DFT results

We ran ωB97M-V//PBE0-D3(BJ) on the gas-phase reaction Si(NMe2)3(OMe) → Si(NMe2)2(OMe) + NMe2 (remark: not checked against measurements) and found that its DH_298 (bond dissociation enthalpy) is 428.2 kJ/mol, its reaction Gibbs free energy at 298 K and 1 bar is 366 kJ/mol, its reaction Gibbs free energy at 500 K and 1 bar is 323 kJ/mol and its reaction Gibbs free energy at 700 K and 1 bar is 282 kJ/mol.

We ran CCSD(T)//ωB97X-D3(BJ) on the gas-phase dissociative ionization e⁻ + HCOOH → HOCO⁺ + H + 2 e⁻ (parent molecule: formic acid) and found that its thermochemical threshold at 0 K is 12.25 eV.

When the reaction [C6H13S]* + MoO2Cl2 → Cl* + [C6H13S]MoO2Cl at a full inhibitor layer of hexanethiol (bound by HexSH → C6H13S* + ½ H2; 5.6 per nm²), less one molecule per cell, on clean TiN(100) (10 Pa gas pressure, 1.78 nm² cell) is calculated with transition-state theory on optB88-vdW//r2SCAN+rVV10 (remark: not checked against measurements; its electronic state is in doubt; with estimated vibrations), the E$_{a}$,des of the gaseous product at 400 °C (Arrhenius) is 1.24 eV and the log10 k$_{des}$ (k$_{des}$ in s⁻¹) for the gaseous product at 400 °C is 11.6.

When an O atom (bonded to 2 Ga and 1 Zn; 2.73 Å from the defect) at an O vacancy (charge +2; the missing O was bonded to 1 In, 1 Ga and 1 Zn; nearest metals Zn at 1.7 Å, In at 2.3 Å, Ga at 2.3 Å, Ga at 3.3 Å and Zn at 3.5 Å) in low-density amorphous InGaZnO$_{4}$ (4.75 g/cm³) is calculated with HSE06 on r2SCAN geometries (remark: such values missed their lab check; a learned potential made the glass; the sign means little, as η is near 1), the nuclear quadrupole coupling constant C_Q of ¹⁷O is -5.36 MHz.

When the intermediate in the aqueous cleavage of the Si-Si bond of Si(SiH3)(CH3)(OH)-SiH3 (a cluster model of silicon with carbon) by HF (3 further explicit waters, etchant at 1 mol/L, associative path; at this point: adduct) is calculated with B3LYP-D4/C-PCM, the d(Si–Si) for the bond to the leaving group is 2.496 Å, the Si–F distance to the incoming group is 1.827 Å and the angle between the newly formed bond and the leaving-group bond is 173 °.

We ran r2SCAN+rVV10//rev-vdW-DF2 on the reaction HiPr-amd* → iPr-amd* + H* on Ni-terminated δ-Ni2Si(100) (axes b < a < c) (HiPr-amd: N,N'-diisopropylacetamidine, iPr-amd: N,N'-diisopropylacetamidinate) (remark: the same calculation in rev-vdW-DF2 missed its lab check) and found that its E$_{a}$ from the adsorbed reactant is 1.12 eV and its transition-state energy referenced to the vapour-phase reactant is -1.16 eV.

When GaAs (F-43m) with Sn replacing 1.56% of the Ga atoms (3.4×10²⁰ cm⁻³) (without spin-orbit coupling, periodic arrangement of neutral dopant atoms, undoped bulk r2SCAN cell dimensions) is calculated with DFT-r2SCAN (remark: not checked against measurements), the Fermi energy referenced to the CBM (RBA, dopant-free host, same electron density) is 0.624 eV and the rigid-band DOS at E$_{F}$ of the host at the same n-type carrier concentration is 2.4e+21 per eV per cm³.

We ran r2SCAN+rVV10 on the reaction GaMe3 → GaMe2* + Me* (GaMe3 = trimethylgallium) at a full inhibitor layer of (dimethylamino)trimethylsilane (bound by SiMe3(NMe2) → SiC5H14N* + ½ H2; 2.0 per nm²) on bare Mo(110) (1.54 nm² cell) (remark: not checked against measurements; the inhibitors move aside, over an unknown barrier) and found that its energy of the adsorbed products relative to the separated reactants is -1.90 eV.

We ran transition-state theory on rev-vdW-DF2//r2SCAN+rVV10 on the reaction O-WF5* + H → O-WF4* + HF (ligand's removal by a hydrogen atom; following O-H* + WF6 → O-WF5* + HF; the grafted W is bonded to one O of the surface) on α-cristobalite SiO2(101) with 4.9 single silanols per nm² (1.63 nm² cell) (remark: not checked against measurements) and found that its log10 of the pseudo-first-order rate constant (s⁻¹) for reaction of a free site with the gas at 1 Torr and 100 °C is 2.4, its log10 of the pseudo-first-order rate constant (s⁻¹) for reaction of a free site with the gas at 1 Torr and 200 °C is 3.1, its log10 of the pseudo-first-order rate constant (s⁻¹) for reaction of a free site with the gas at 1 Torr and 300 °C is 3.5 and its log10 of the pseudo-first-order rate constant (s⁻¹) for reaction of a free site with the gas at 1 Torr and 400 °C is 3.9.

When the reaction O-H* + (O)2Hf(C5H5)(NMe2)* → (O)3Hf(C5H5)* + HNMe2 (later ligand exchange; following O-H* + HfCp(NMe2)3 → O-Hf(C5H5)(NMe2)2* + HNMe2 and then O-H* + O-Hf(C5H5)(NMe2)2* → (O)2Hf(C5H5)(NMe2)* + HNMe2; the grafted Hf is bonded to three O of the surface) on hydroxylated m-HfO$_{2}$($\bar{1}$11) with 2.3 terminal and 2.3 bridging OH groups per nm² (1.31 nm² surface cell) is calculated with ωB97M-V//r2SCAN+rVV10 (remark: not checked against measurements), the ΔE to the non-interacting products (reaction energy) is 1.62 eV, the reaction energy ΔE before by-product desorption, products adsorbed is 0.19 eV and the desorption energy of the gaseous product is 1.42 eV.

When monoclinic ZrO$_{2}$, space group P21/c (polar-phase (001) in-plane lattice, ε$_{∥}$ = -2%, this phase in its lowest-energy epitaxial orientation) is calculated with r2SCAN+rVV10, the mean Bader charge on Zr atoms is 2.68 e and the mean Bader charge on O atoms is -1.34 e.

We ran harmonic transition-state theory on RPBE//rev-vdW-DF2 on the CH$_{3}$C(O)CHC(CH$_{2}$)O* → CH$_{3}$C(O)CHCCH$_{2}$* + O* step on the Si-terminated PtSi(011) slab (axes b < a < c) (remark: the surface itself rearranges) and found that its base-10 logarithm of the per-site reverse rate constant in s⁻¹ at 300 °C and unit coverages is 2.0.

When an In-on-Zn substitution adjacent to a N-on-O substitution in zincite (zinc(II) oxide) (charge 0, atom: Zn with 1 N at 1.93 Å and 3 O at 1.99 to 2.00 Å, 1.9 Å from the defect) is calculated with PBEsol ΔSCF on r2SCAN geometries (remark: such values missed their lab check, which had only other elements), the Zn 2p core-electron binding energy shift (ΔCEBE) relative to the pristine lattice is -0.38 eV.

We ran r2SCAN + Landauer transport on Co at the Σ11 (113)[1$\bar{1}$0] symmetric tilt grain boundary in fcc Cu (substitutional (Cu replaced), solute loading 3.14 atoms per nm²) (remark: this method missed its lab check on pure metals' clean boundaries; the solute hardly binds there; the solute's site lies off the boundary plane; the functionals differ widely on the added resistance; what a magnetic solute adds depends strongly on the functional; may not be converged) and found that its spin-up areal resistance is 0.137 fΩ m² and its spin-down areal resistance is 0.382 fΩ m².

When Hf$_{0.5}$Zr$_{0.5}$O$_{2}$ (polar orthorhombic Pca2₁) doped with Sr on 3.12% of the cation sublattice and charge-balanced by vacancies on 1.56% of O sites ((001) layer strained biaxially by +3%, random alloy modelled by a single Zr$_{16}$Hf$_{15}$SrO$_{63}$ SQS, no domain walls, long axis as 1 and polarization direction as 3, fluorite taken as the nonpolar reference) is calculated with DFT (LDA) (remark: not checked against measurements), the piezoelectric tensor component e$_{33}$ is -2.42 C/m², the piezoelectric tensor component e$_{31}$ is -2.99 C/m², the piezoelectric tensor component e$_{32}$ is -2.14 C/m², the piezoelectric tensor component e$_{15}$ is -0.62 C/m² and the piezoelectric tensor component e$_{24}$ is 0.39 C/m².

When Ta(NMe2)5 adsorbed on Ir(111), with a quarter layer of O in fcc hollows (2×2) (undissociated, 0.98 molecules/nm²) is calculated with r2SCAN+rVV10 (remark: not checked against measurements; at best metastable, as a reacted form is lower in r2SCAN+rVV10), the adsorption energy (negative if bound) is -2.19 eV.

We ran r2SCAN-D4//ωB97X-D3(BJ) on the gas-phase dissociative electron attachment e⁻ + Me-amd → CH3NC(CH3)N⁻ + CH3 (parent molecule: the neutral radical of the N,N'-dimethylacetamidinato ligand) (remark: not checked against measurements) and found that its thermochemical threshold at 0 K is 1.20 eV.

We ran DFT-r2SCAN on a substitutional nitrogen impurity (N_O) in amorphous In-Ga-Zn-O of composition In:Ga:Zn = 1:4:1 (charge +1, as N bonded to an O, with O bonded to Ga at 1.89 Å, In at 2.05 Å, and N bonded to Ga at 1.92 Å, Ga at 1.92 Å) (remark: a learned potential made the glass) and found that its r(O–N) is 1.512 Å, its highest harmonic vibrational frequency of the defect atoms (host fixed) is 801 cm⁻¹, its Bader charge on that O atom is -0.95 e and its Bader charge on that N atom is -0.89 e.

We ran ωB97X-D3(BJ) on gaseous MoO2(SiCl2I)I (remark: a species has a lower, rearranged form) and found that its dipole moment is 1.98 D.

When solid Ti(C11H21Si2)(C5H4SiMe3)Cl2 (C11H21Si2 has SMILES C[Si](C)(C)c1cc[c-]([Si](C)(C)C)c1, C5H4SiMe3 has SMILES C[Si](C)(C)c1cc[cH-]c1) (molecular crystal, space group P21/c, 4 formula units per primitive cell) is calculated with r2SCAN-D4//rev-vdW-DF2 (remark: the same calculation in rev-vdW-DF2 missed its lab check on differences between like compounds), the magnitude of the static lattice energy (vibrations neglected) is 133.6 kJ/mol, the enthalpy of sublimation at 298 K, estimated as the static sublimation energy minus 2RT is 128.6 kJ/mol and the change in D4 dispersion energy on sublimation (static, gas minus crystal) is 89.2 kJ/mol.

We ran transition-state theory on rev-vdW-DF2//r2SCAN+rVV10 on the reaction Hf(NMe2)4 → Hf(NMe2)3* + NMe2* (Hf(NMe2)4 = tetrakis(dimethylamido)hafnium) at a full inhibitor layer of trimethoxy(propyl)silane (bound by Si(nPr)(OMe)3 → SiC5H13O2* + CH3O*; 1.3 per nm²), less one molecule per cell, on clean (001) surface of C54-type TiSi$_{2}$ (10 Pa gas pressure, 1.57 nm² cell) (remark: not checked against measurements; the slab has a lower form; with estimated vibrations) and found that its Arrhenius activation energy for reaction from the adsorbed state (250 °C) is 0.68 eV, its common logarithm of the forward reaction rate coefficient (per second, from the adsorbed state) at 250 °C is 6.5, its log10(k$_{rev}$/s⁻¹) at 250 °C is 7.7 and its log10(r$_{fwd}$ / s⁻¹) per site at 250 °C, reverse reaction neglected is 4.1.

We ran ωB97M-V/SMD//B3LYP-D4 on Si–O scission by H$_{3}$PO$_{4}$(aq) in the SiF$_{3}$-OAs(OH)$_{2}$ cluster representing As-doped oxide (3 additional explicit water molecules, 1 M etchant, associative mechanism) (remark: this method missed its lab check) and found that its ΔG$_{RC}$ relative to isolated reactants (T = 25 °C) is 15.0 kJ/mol, its activation free energy from the separated reactants to the first transition state (Si–O bond formation) at 25 °C is 26.6 kJ/mol, its G$_{rel}$ of the 1st intermediate (adduct, T = 25 °C, referenced to separated reactants) is 15.6 kJ/mol, its free energy of the second transition state (formation of the Si–O bond) relative to the isolated reactants at 25 °C is 39.7 kJ/mol, its relative free energy at 25 °C of the adduct formed as the second intermediate, with the sum of the isolated reactants set to zero is 25.3 kJ/mol and its relative free energy ΔG of the adduct INT3 at 25 °C with the separated reactants as reference is 18.0 kJ/mol.

We ran r2SCAN+rVV10 on tetragonal HfO$_{2}$:Te (P42/nmc, Te at 3.12% of cations) (0 GPa, Hf$_{31}$TeO$_{64}$ quasirandom supercell, single configuration) (remark: not checked against measurements; the tetragonal cell is distorted, and is tetragonal only on average; the cell is held, and may deform if free; the atoms moved further after the cell was relaxed, which leaves some stress) and found that its orientationally averaged ε$_{∞}$ is 4.82.

When the reaction Hf(OtBu)4 → C16H35HfO4* + H* (by C-H scission; Hf(OtBu)4 = tetrakis(tert-butoxo)hafnium) at a full inhibitor layer of acetylacetone (enol) (bound by Hacac → C5H7O2* + ½ H2; 2.5 per nm²) on bare (0001) face of ruthenium (10 Pa gas pressure, 1.57 nm² cell) is calculated with transition-state theory on r2SCAN+rVV10 (remark: not checked against measurements; the inhibitors move aside, over an unknown barrier; with estimated vibrations), the lg(A/s⁻¹) for the forward reaction of the adsorbed reactant, T = 250 °C is 11.4 and the common logarithm of the forward reaction rate coefficient (per second, from the adsorbed state) at 250 °C is -5.6.

When the reaction WBr5(g) + 9/4 Si2H6(g) → WSi2(s) + 5/2 SiBr2(g) + 27/4 H2(g) is calculated with optB88-vdW//rev-vdW-DF2 (remark: this method missed its lab check, putting depositions too far uphill), the reaction energy (electronic) is -0.60 eV, the Gibbs free energy of reaction at 200 °C and 1 bar partial pressure of each gas is -4.23 eV, the Gibbs free energy of reaction at 300 °C and 1 bar partial pressure of each gas is -4.91 eV and the Gibbs free energy of reaction at 400 °C and 1 bar partial pressure of each gas is -5.60 eV.

We ran RPBE//rev-vdW-DF2 on the loss of one H atom from adsorbed SiH$_{2}$F$_{2}$ to the Co/Si-terminated CoSi(100) surface, leaving SiHF$_{2}$* and H* (remark: it probably has a faster way to split) and found that its E$_{a}$ from the adsorbed reactant is 0.38 eV and its transition-state energy referenced to the vapour-phase reactant is -0.28 eV.

When a surface O atom (bonded to H and Al, and to Si of the adsorbate; 0.2 Å below the adsorbate-free surface's top heavy atom) beside intact adsorbed SiF4 on OH-terminated amorphous Al$_{2}$O$_{3}$ (7.2 OH nm⁻²) (surface concentration Γ = 0.90 nm⁻²) is calculated with r2SCAN+rVV10 (remark: one small patch, and a learned potential made the glass; the surface is metastable, as it has a lower form; a bond of the surface opens), the O-H bond distance is 0.97 Å, the O-Al bond distance is 1.89 Å and the d(O–Si_ads) is 1.75 Å.

We ran r2SCAN+rVV10//rev-vdW-DF2 on the reaction H$_{2}$O$_{2}$* + Cl* → OOH* + HCl* on the Rh(111) surface (remark: not checked against measurements; a bond is so stretched that an adsorbate may be little more than its pieces; the slab's lower magnetic state isn't used) and found that its reaction energy E$_{rxn}$, non-interacting separate adsorbates is 1.48 eV.

When the reaction Co(CH2CHCH2)* → Co(CH2CHCH)* + H* on Co(0001) is calculated with rev-vdW-DF2 (remark: this method puts whole depositions too far uphill), the reaction energy E$_{rxn}$, non-interacting separate adsorbates is -0.14 eV.

When Co(H$_{2}$O$_{2}$)(O$_{2}$)(H$_{2}$O)$_{4}$⁺ (aq) (octahedral, quintet, ligand bound by 1 O and 1 OH, protonated at O and coordinated O; ligand, in any protonation state: peroxide) is calculated with B3LYP-D4/C-PCM with no outer waters (remark: a ligand is largely a radical, so the oxidation state is only formal), the distance between cobalt and the coordinating oxygen of the ligand is 2.086 Å, the bond length from Co to the ligand's OH is 2.155 Å, the shortest Co–O(water) distance is 2.092 Å and the d$_{max}$(Co–OH2) is 2.147 Å.

We ran DFT-HSE06 on an O vacancy with added N near the interface of SiO2 on Si3N4 (0.2 Å deep in a-Si$_{3}$N$_{4}$, measured from interface 1) (remark: one site in one model) and found that its net spin moment, q = -1 is 0.00 Bohr magnetons, its d$_{min}$ of the N atom (bond to Si, q = -1) is 1.621 Å and its atomic charge of N in the intrinsic atomic orbital basis, charge state -1 is -1.19 e.

When an O atom (bonded to 2 In and 1 Zn at 1.94 to 2.13 Å) in In-Ga-Zn oxide (amorphous, 2:1:3 metal atomic ratio) (defect-free quenched configuration #1) is calculated with HSE06 on r2SCAN geometries (remark: such values missed their lab check; a learned potential made the glass), the nuclear quadrupole coupling constant C_Q of ¹⁷O is 4.92 MHz.